When an N atom (bonded to 2 N, and to Hf of the surface) of intact adsorbed benzotriazole on F-terminated m-HfO2(-111) (18.3 F nm⁻²) (adsorption density 0.76 nm⁻²) is calculated with r²SCAN ΔSCF on r²SCAN+rVV10 geometries (remark: not checked against measurements; the surface is metastable, as it has a lower form; a bond of the surface opens), the core-level N 1s binding-energy shift (relative to N bonded to 2 N in gaseous benzotriazole) is 1.83 eV, the initial-state part of the N 1s shift (relative to N bonded to 2 N in gaseous benzotriazole) is 3.25 eV and the final-state (screening) part of the N 1s shift (relative to N bonded to 2 N in gaseous benzotriazole) is -1.42 eV.
We ran HSE06 ΔSCF on r²SCAN+rVV10 geometries on an N atom (in C11H24N3Zr; bonded to 2 C and Zr; N-C 1.44 Å, N-Zr 2.08 Å) of reacted ZrCp(NMe2)3 (turned into C11H24N3Zr (with H from the slab, on O)) on amorphous SiO2 with a surface OH density of 4.1 nm⁻² (adsorption density 0.69 nm⁻²) (remark: not checked against measurements; one small patch, and a learned potential made the glass; the surface is metastable, as it has a lower form; other products may be lower) and found that its N 1s chemical shift relative to N bonded to 2 C and Zr in gaseous cyclopentadienyltris(dimethylamido)zirconium, averaged over 3 such atoms is -0.48 eV.
We ran PBEsol ΔSCF on r²SCAN geometries on a cadmium-for-gallium substitution in wurtzite GaN (P6_3mc) (charge -1, atom: N with 3 Ga at 1.89 to 1.90 Å and 1 Cd at 2.18 Å, 2.2 Å from the defect) (remark: such values missed their lab check) and found that its N 1s core-level shift relative to the perfect crystal is -0.97 eV.
We ran HSE06 ΔSCF on r²SCAN geometries on Pd on Al's site in wurtzite AlN (P63mc) (charge -3, atom: N with 3 Al at 1.79 to 1.80 Å and 1 Pd at 2.19 Å, 2.2 Å from the defect) (remark: such values missed their lab check) and found that its N 1s core-level shift relative to the perfect crystal is -2.64 eV.